Simulation summary

r2SCAN with semicore states predicts that a Zn atom (bonded to 4 O at 1.90 to 2.00 Å) in low-density a-InGaZnO4 model with ρ = 5.53 g·cm⁻³ (pristine, quenched model 7) (remark: such values missed their lab check; a learned potential made the glass) has a ⁶⁷Zn NMR quadrupolar coupling parameter C_Q of 25.2 MHz. DFT-r2SCAN predicts that a Zn atom (bonded to 5 O at 1.94 to 2.32 Å) in a-InGaZnO (In:Ga:Zn = 10:1:1) (pristine, quenched model 1) (remark: such values missed their lab check; a learned potential made the glass) has a ⁶⁷Zn NMR quadrupolar coupling parameter C_Q of -17.1 MHz and an EFG asymmetry parameter η of 0.34. DFT-r2SCAN predicts that a Zn atom (bonded to 4 O and 1 H; to 4 O without the defect; 2.14 Å from the defect) at an O vacancy holding one H (charge -1; as H on metal; the missing O was bonded to 1 In and 3 Zn; nearest metals Zn at 1.5 Å, Zn at 1.8 Å, In at 2.0 Å, Zn at 2.5 Å and Zn at 3.1 Å) in a-InZnO (In:Zn = 1:3) (remark: such values missed their lab check; a learned potential made the glass; it may ionize in a larger cell; metals trap two of the electrons, and in HSE06 such forms are almost never as stable as charge +1) has a ⁶⁷Zn NMR quadrupolar coupling parameter C_Q of 23.8 MHz and an EFG asymmetry parameter η of 0.66. HSE06 on r2SCAN geometries gives a Zn atom (bonded to 4 O; 3.59 Å from the defect) at an O vacancy (charge 0; the missing O was bonded to 1 In, 2 Ga and 1 Zn; nearest metals Ga at 1.6 Å, Ga at 1.7 Å, Zn at 1.8 Å, In at 2.8 Å and Ga at 3.2 Å) in a-InGaZnO (In:Ga:Zn = 1:3:6) (remark: such values missed their lab check; a learned potential made the glass) a ⁶⁷Zn NMR quadrupolar coupling parameter C_Q of 49.5 MHz. LAK on r2SCAN geometries gives a Zn atom (bonded to 4 O; 3.84 Å from the defect) at interstitial H (charge -1; as H on metal; nearest metals Zn at 1.7 Å, In at 1.8 Å, In at 3.1 Å, Zn at 3.1 Å and In at 3.3 Å) in a-InZnO (In:Zn = 1:1) (remark: such values missed their lab check; a learned potential made the glass; usually not the lowest form at this charge; includes a lasting rearrangement of the glass) a ⁶⁷Zn NMR quadrupolar coupling parameter C_Q of 25.7 MHz. DFT-r2SCAN gives a Zn atom (bonded to 4 O; to 5 O without the defect; 2.05 Å from the defect) at an O vacancy (charge +2; the missing O was bonded to 2 In and 1 Zn; nearest metals Zn at 2.0 Å, In at 2.4 Å, In at 2.5 Å, In at 3.4 Å and In at 3.5 Å) in a-InGaZnO (In:Ga:Zn = 5:1:3) (remark: such values missed their lab check; a learned potential made the glass) a ⁶⁷Zn NMR quadrupolar coupling parameter C_Q of -18.8 MHz and an EFG asymmetry parameter η of 0.44. HSE06 on r2SCAN geometries predicts that a Zn atom (bonded to 4 O; 3.88 Å from the defect) at interstitial H (charge -1; as a hydroxyl; nearest metals In at 2.4 Å, Zn at 2.5 Å, In at 2.6 Å, Zn at 2.6 Å and Ga at 3.5 Å) in a-InGaZnO (In:Ga:Zn = 1:1:4) (remark: such values missed their lab check; a learned potential made the glass; it may ionize in a larger cell; metals trap two of the electrons, and in HSE06 such forms are almost never as stable as charge +1) has a ⁶⁷Zn NMR quadrupolar coupling parameter C_Q of 17.4 MHz. r2SCAN with semicore states predicts that a Zn atom (bonded to 4 O at 1.89 to 2.16 Å) in a-GaZnO (Ga:Zn = 1:2) (pristine, quenched model 1) (remark: such values missed their lab check; a learned potential made the glass) has a ⁶⁷Zn NMR quadrupolar coupling parameter C_Q of -18.0 MHz. LAK on r2SCAN geometries predicts that a Zn atom (bonded to 5 O; to 4 O without the defect; 2.47 Å from the defect) at interstitial H (charge +1; as a hydroxyl; nearest metals Zn at 2.2 Å, Zn at 2.4 Å, Zn at 2.5 Å, Ga at 2.5 Å and In at 2.7 Å) in amorphous In-Ga-Zn oxide (In:Ga:Zn = 1:1:2) (remark: such values missed their lab check; a learned potential made the glass; the sign means little, as η is near 1) has a ⁶⁷Zn NMR quadrupolar coupling parameter C_Q of 21.6 MHz. HSE06 on r2SCAN geometries gives a Zn atom (bonded to 4 O at 1.92 to 2.02 Å) in a-InZnO (In:Zn = 1:2) (pristine, quenched model 1) (remark: such values missed their lab check; a learned potential made the glass) a ⁶⁷Zn NMR quadrupolar coupling parameter C_Q of 29.7 MHz. HSE06 on r2SCAN geometries gives a Zn atom (bonded to 4 O; 3.26 Å from the defect) at interstitial H (charge -1; as H on metal; nearest metals Ga at 1.7 Å, Ga at 1.7 Å, Ga at 2.8 Å, Ga at 3.1 Å and Zn at 3.3 Å) in a-InGaZnO (In:Ga:Zn = 2:1:1) (remark: such values missed their lab check; a learned potential made the glass; usually not the lowest form at this charge) a ⁶⁷Zn NMR quadrupolar coupling parameter C_Q of -29.5 MHz. DFT-r2SCAN predicts that a Zn atom (bonded to 4 O; 3.16 Å from the defect) at an O vacancy holding one H (charge -1; as H on metal; the missing O was bonded to 1 In, 1 Ga and 1 Zn; nearest metals Ga at 1.6 Å, In at 2.2 Å, Zn at 2.9 Å, In at 3.3 Å and In at 3.5 Å) in a-InGaZnO (In:Ga:Zn = 5:1:6) (remark: such values missed their lab check; a learned potential made the glass; it may ionize in a larger cell; metals trap two of the electrons, and in HSE06 such forms are almost never as stable as charge +1; the sign means little, as η is near 1) has a ⁶⁷Zn NMR quadrupolar coupling parameter C_Q of 10.7 MHz and an EFG asymmetry parameter η of 0.92. LAK on r2SCAN geometries predicts that a Zn atom (bonded to 3 O; to 4 O without the defect; 2.56 Å from the defect) at an O vacancy holding two H (charge +2; as one H on metal and a hydroxyl; the missing O was bonded to 3 In and 1 Zn; nearest metals In at 2.0 Å, Zn at 2.1 Å, In at 2.3 Å, In at 2.7 Å and Ga at 3.1 Å) in a-InGaZnO (In:Ga:Zn = 4:2:3) (remark: such values missed their lab check; a learned potential made the glass) has a ⁶⁷Zn NMR quadrupolar coupling parameter C_Q of 51.4 MHz. DFT-r2SCAN gives a Zn atom (bonded to 4 O at 1.98 to 2.09 Å) in a-InGaZnO (In:Ga:Zn = 2:2:1) (pristine, quenched model 8) (remark: such values missed their lab check; a learned potential made the glass) a ⁶⁷Zn NMR quadrupolar coupling parameter C_Q of 16.7 MHz and an EFG asymmetry parameter η of 0.09. r2SCAN with semicore states gives a Zn atom (bonded to 4 O at 1.92 to 2.04 Å) in a-InGaZnO (In:Ga:Zn = 3:1:2) (pristine, quenched model 1) (remark: such values missed their lab check; a learned potential made the glass) a ⁶⁷Zn NMR quadrupolar coupling parameter C_Q of 17.7 MHz. LAK on r2SCAN geometries gives a Zn atom (bonded to 5 O; 3.82 Å from the defect) at interstitial H (charge +1; as a hydroxyl; nearest metals Zn at 2.3 Å, Zn at 2.4 Å, Zn at 2.4 Å, Zn at 2.5 Å and Zn at 2.9 Å) in a-InZnO (In:Zn = 1:5) (remark: such values missed their lab check; a learned potential made the glass; includes a lasting rearrangement of the glass; the sign means little, as η is near 1) a ⁶⁷Zn NMR quadrupolar coupling parameter C_Q of 16.6 MHz.